formula, space group, system, functional, remark, result
ordered Hf₀.₅Zr₀.₅O₂, Pc, "aluminum incorporated on the zirconium sublattice paired with tungsten incorporated on the hafnium sublattice (Al_Zr–W_Hf), polar orthorhombic phase, Hf and Zr in alternate (001) planes, charge -3, spin 1, about C1 symmetry, nucleus: Zr with 7 O at 2.04 to 2.29 Å, 3.44 Å from the atom with the most spin", PBEsol on HSE06 geometries, not checked against measurements, quadrupolar coupling constant of ⁹¹Zr 17.6 MHz
baddeleyite (zirconium dioxide), -, "nitrogen incorporated on the oxygen sublattice paired with strontium incorporated on the zirconium sublattice (N_O–Sr_Zr), charge +2, spin 1/2, on the O site with 3 Zr at a mean 2.09 Å, about C1 symmetry, nucleus: Zr with 7 O at 2.01 to 2.32 Å and 1 N at 2.63 Å, 2.63 Å from the atom with the most spin", r²SCAN on HSE06 geometries, -, quadrupolar coupling constant of ⁹¹Zr 52.8 MHz; spin density integrated over the atom's Voronoi cell 0.000 electrons